Computed values

amorphous SiO2 with 4.1 OH/nm², reaction O-[C4H12NSi]* + Ti(NMe2)4 → O-Ti(NMe2)3* + [C4H12NSi]NMe2 (Ti(NMe2)4 = tetrakis(dimethylamido)titanium) at a full inhibitor layer of bis(dimethylamino)dimethylsilane (bound by SiMe2(NMe2)2 + H* → SiC4H12N* + C2H7N; 2.1 per nm²), less one molecule per cell,, 1.45 nm² cell, gas at 10 Pa
functional: transition-state theory on optB88-vdW//r2SCAN+rVV10
remark: not checked against measurements; a higher saddle may lie on the way; an unconfirmed saddle; one patch of a glass that a learned potential made; the reference layer relaxed to a lower form; the slab has a lower form; with estimated vibrations
log10 of the net turnover frequency in s⁻¹ at 150 °C, neglecting competing reactions: -9.7
log10 of the net turnover frequency in s⁻¹ at 250 °C, neglecting competing reactions: -8.4
log10 of the net turnover frequency in s⁻¹ at 350 °C, neglecting competing reactions: -7.5

one H trapped in an O vacancy in amorphous InGaZnO4, mean over 3 sites with 1 In + 2 Ga + 1 Zn around the site, Fermi level at the conduction band minimum, against ½O2 and ½H2
functional: HSE06
remark: a learned potential made the glass; not checked against measurements
energy required to form the defect in charge state +1: 3.24 eV